First-principles data

Formula & Space group & Case & Functional & Remark & Result \\
\hline
NTa & P$\bar{6}$m2, No. 187 & antimony diffusing interstitially & DFT-r2SCAN & - & Bader charge of Sb (at the transition state) 0.21 e; magnetic moment of Sb (at the transition state) 0 μB; relaxation volume (at the transition state) 32.6 Å³; shortest Sb-N distance (at the transition state) 2.04 Å; shortest Sb-Ta distance (at the transition state) 2.37 Å \\
α-cristobalite SiO2(101) with 4.9 single silanols per nm² & - & Sb atom (in C4H12N2Sb; bonded to 2 N, and to O of the surface) of the adsorbed product of the step O-H* + Sb(NMe2)3 → O-Sb(NMe2)2* + HNMe2, coverage 0.61 per nm² & r2SCAN on r2SCAN+rVV10 geometries & the product may have lower forms & Bader charge of Sb (ground state) 1.72 e \\
Sb_i in amorphous Mo$_{2}$C & - & starting positions at the largest voids, after relaxation, mean over sites & DFT-r2SCAN & a learned potential made the glass & Bader charge of Sb (at rest) -0.21 e; Bader volume of Sb (at rest) 19.2 Å³; magnetic moment of Sb (at rest) 0 μB; distance from Sb to its nearest atom (at rest) 2.48 Å \\
Nb & Im-3m & Sb migration by the vacancy mechanism, on Nb's site, paired with a vacancy of Nb & DFT-r2SCAN & - & Bader charge of Sb (at the transition state) -1.14 e; magnetic moment of Sb (at the transition state) 0 μB; relaxation volume (at the transition state) -5.4 Å³; shortest Sb-Nb distance (at the transition state) 2.89 Å \\